Computed values

## ZnO(0001) (wurtzite, hydroxylated, bridging OH 5.6/nm²), bis(ethylcyclopentadienyl)ruthenium adsorbed on a full inhibitor layer of (dimethylamino)trimethylsilane (bound by SiMe3(NMe2) + H* → SiC3H9* + C2H7N; 2.8 per nm²), in-plane cell area 1.44 nm²
r²SCAN+rVV10 results
remark: the polar slab has an unscreened field
minimum interatomic distance between C of the adsorbed molecule and H of the inhibitor layer: 2.73 Å
height of the precursor's Ru relative to the undisturbed layer's topmost non-H atom: 4.5 Å
net molecular charge in the adsorbed state (Bader partitioning): 0.00 e

## bare Cu(111) slab, dichlorodimethylsilane adsorbed, cell footprint 0.88 nm², gas pressure set to 10 Pa
transition-state theory on optB88-vdW//r²SCAN+rVV10 results
remark: not checked against measurements
log10 θ_mol,eq (fractional, non-reactive) at 250 °C: -7.6

## amorphous MoO3 with 4.1 OH per nm² (a model of molybdenum's native oxide), carrying the product of Ru(dmbd)(CO)3 → Ru(dmbd)(CO)2* + CO, reaction Ru(dmbd)(CO)2* + H2 → Ru(dmbd)(CO)2(H2) (which leaves the surface), cell footprint 1.46 nm², gas pressure set to 10 Pa
transition-state theory on HSE06-D3(BJ)//r²SCAN+rVV10 results
remark: not checked against measurements; a structure isn't fully relaxed; its electronic state is in doubt; one patch of a glass that a learned potential made; the precursor's own reaction is doubtful
Ea,des of the gaseous product at 250 °C (Arrhenius): 1.07 eV
lg(k_des/s⁻¹) for gaseous product desorption, T = 250 °C: 6.2

## bare TiN(100), (1,3-cyclohexadiene)(p-cymene)ruthenium adsorbed on a full inhibitor layer of bis(dimethylamino)dimethylsilane (bound by SiMe2(NMe2)2 → SiC4H12N* + C2H6N*; 1.1 per nm²), less one molecule per cell,, 1.78 nm² cell
rev-vdW-DF2//r²SCAN+rVV10 results
remark: not checked against measurements
molecular adsorption energy, E(surface + molecule) − E(surface) − E(molecule): -1.13 eV